compound & system & functional & remark & r(F-W) [Å] & adsorbate–substrate bond distance d(F–Ru) [Å] & z − z(top heavy atom of the adsorbate-free surface) [Å] \\
\hline
(0001) face of ruthenium with 25% of its hcp hollows filled by oxygen in a 2×2 superstructure & F atom (bonded to W, and to Ru of the surface; one of 2 alike) of intact adsorbed WF6, at a coverage of 0.99/nm² & r2SCAN+rVV10 & partly dissociated, with a bond stretched by over 18%; a bond of the surface opens & 2.19 & 2.03 & 0.8 \\